Simulation summary

C3Si2Zr in Imm2, orthorhombic, -3.6% equibiaxial strain in (100) by r2SCAN meta-GGA → ΔE vs. the undeformed cell 48.80 meV/atom, mean biaxial stress (tension positive) -18.48 GPa
GeSiC2 in R3m, +1% uniaxial strain along [0001], other dimensions held by GFN1-xTB (tight binding) → ΔE vs. the undeformed cell 1.507 meV/atom, uniaxial normal stress (compression negative) 3.900 GPa
CuHfPdPt in I-4m2, tetragonal, +1.6% equibiaxial strain in (001) by r2SCAN+SOC (remark: doubtful) → ΔE vs. the undeformed cell 5.882 meV/atom
rocksalt barium oxide, -1.2% equibiaxial strain in (001) by DFT-LDA → ΔE vs. the undeformed cell 3.576 meV/atom, mean biaxial stress (tension positive) -2.262 GPa
Mg2GeO4 (magnesium orthogermanate) in Imma, orthorhombic, [001] axis strained uniaxially by -1% by PET-OMat-S (machine-learned potential) → ΔE vs. the undeformed cell 0.612 meV/atom, uniaxial normal stress (compression negative) -1.883 GPa
Al3InN5Sc in R3m, rhombohedral, [0001] axis strained uniaxially by +2.4% by AM05 → ΔE vs. the undeformed cell 6.734 meV/atom, uniaxial normal stress (compression negative) 7.537 GPa
Cu2GaInS4 in I-4, tetragonal, +1.8% shear deformation between [001] and [110] by GAM → ΔE vs. the undeformed cell 0.899 meV/atom, τ 0.746 GPa
Ge2Si3C3 in P3m1, +4.5% shear strain between [11-20] and [1-100] by PET-OMAD-S (machine-learned potential) → ΔE vs. the undeformed cell 6.623 meV/atom, τ 3.920 GPa
ScMoN3 in Ama2, +4.5% biaxial strain in the (100) plane by rMS-RPBEl → ΔE vs. the undeformed cell 20.26 meV/atom, mean biaxial stress (tension positive) 4.263 GPa
zinc-blende BP in F-43m, -1% uniaxial strain along [110] by DFT-LDA → ΔE vs. the undeformed cell 1.400 meV/atom, uniaxial normal stress (compression negative) -3.925 GPa
hexagonal GeMn3, [0001] axis strained uniaxially by -2.25% by HISS (remark: doubtful) → ΔE vs. the undeformed cell 1.912 meV/atom, uniaxial normal stress (compression negative) -1.617 GPa
GaPbIO6 in P312, +1% biaxial strain in the (0001) plane by SCAN → ΔE vs. the undeformed cell 2.122 meV/atom, mean biaxial stress (tension positive) 2.801 GPa
As4Be2GeSn in I-4, tetragonal, +1% equibiaxial strain in (001) by GGA-PBEsol → ΔE vs. the undeformed cell 1.616 meV/atom, mean biaxial stress (tension positive) 1.232 GPa
GaAlS2Se in Cm, +1% biaxial strain in the (100) plane by r2SCAN meta-GGA → ΔE vs. the undeformed cell 1.294 meV/atom, mean biaxial stress (tension positive) 0.886 GPa
MgO3Zn2 in I-4m2, tetragonal, (001) biaxial strain, ε∥ = +2%, ε⊥ = 0 by PBEsol+U → ΔE vs. the undeformed cell 7.551 meV/atom, mean biaxial stress (tension positive) 5.461 GPa
thortveitite (scandium disilicate) in C2/m, monoclinic, -1.2% equibiaxial strain in (001) by MS1 → ΔE vs. the undeformed cell 2.864 meV/atom, mean biaxial stress (tension positive) -2.908 GPa
GaAl2P3 in P3m1, -2.4% uniaxial strain along [0001], other dimensions held by AM05 → ΔE vs. the undeformed cell 6.362 meV/atom, uniaxial normal stress (compression negative) -4.161 GPa
InN3Sc2 in P-3m1, trigonal, -1.2% equibiaxial strain in (0001) by PET-MAD-S 1.6 (machine-learned potential) → ΔE vs. the undeformed cell 4.958 meV/atom, mean biaxial stress (tension positive) -5.785 GPa
Mo2S2SeTe in Cm, monoclinic, (100) biaxial strain, ε∥ = +2%, ε⊥ = 0 by rVV10 → ΔE vs. the undeformed cell 10.55 meV/atom, mean biaxial stress (tension positive) 3.869 GPa
AuPS2 in Cm, monoclinic, [001] axis strained uniaxially by +1.6% by PBEsol+D3(BJ) → ΔE vs. the undeformed cell 0.714 meV/atom, uniaxial normal stress (compression negative) 0.749 GPa
AsGa4NP2 in Cm, monoclinic, (001) biaxial strain, ε∥ = +2.4%, ε⊥ = 0 by GGA-PBEsol → ΔE vs. the undeformed cell 13.60 meV/atom, mean biaxial stress (tension positive) 4.743 GPa
CaSbO2Cl in P21/m, -1% biaxial strain in the (001) plane by PBEsol+D3(BJ) → ΔE vs. the undeformed cell 1.273 meV/atom, mean biaxial stress (tension positive) -1.002 GPa
GaIn4Sb5 in Imm2, orthorhombic, -1.2% equibiaxial strain in (001) by PET-OMAD-S (machine-learned potential) → ΔE vs. the undeformed cell 1.772 meV/atom, mean biaxial stress (tension positive) -0.714 GPa
Pb3SeSn2Te4 in R-3m, rhombohedral, -0.8% equibiaxial strain in (11-20) by r2SCAN meta-GGA → ΔE vs. the undeformed cell 1.195 meV/atom, mean biaxial stress (tension positive) -0.742 GPa